bare Co(0001) surface, surface Co atom (bonded to 9 Co, and to F of the adsorbate; level with the adsorbate-free surface's top heavy atom; one of 6 alike) beside reacted SF4 (split into F2S (on Co) and 2 × F (on Co)), coverage 1.19 per nm²
functional: PBEsol ΔSCF on r2SCAN+rVV10 geometries
remark: its lab check passed, but had no case like this; other products may be lower; about the mean of a spin-split line
core-level Co 2p3/2 binding-energy shift (relative to the substrate's own line): -0.17 eV